[DFT (PBEsol)] cubic C8NbW7 in Fm-3m: electronic density of states near the Fermi level (within about 0.4 eV) = 0.473 states/eV per atom
[DFT (PBEsol)] Sc2InGaO6 in R3: vt (polycrystal) = 3.764 km s⁻¹, θD from the mean sound velocity = 558.5 K
[DFT (PBEsol)] TiPtSi in Pnma: computed energy gap between occupied and unoccupied states = 0.000 eV
[HSE03] trigonal HgSeTeZn in P3m1, (11-20) slab, film 12.9 angstroms in thickness: CBM depth below vacuum = 4.43 eV
[MACE-MPA-0 (machine-learned potential)] trigonal C6PbSi5 in P3m1, point defect V_C^{0} (site 4 of 6), 36-atom simulation cell, with respect to the elemental phases: E_form = 3.05 eV
[AM05] trigonal GaIn2Sb3 in P3m1, (11-20) slab, film 6.8 angstroms in thickness: E_surf = 0.44 J/m2
[PET-MAD-S 1.6 (machine-learned potential)] MoSi3C4 in P3m1, neutral Si vacancy (site 3 of 3), 32-atom cell, from the pure elements: E_form = 5.41 eV
[DFT (PBE)] BiSbSe3, point defect V_Se^{0} (next to 2 Bi and 1 Sb) in a sheet, 20-atom simulation cell: distance between the outermost atomic planes = 6.931 Å, average outward breathing displacement of the defect's nearest neighbours = -0.070 Å, maximum atomic displacement in the host lattice = 0.158 Å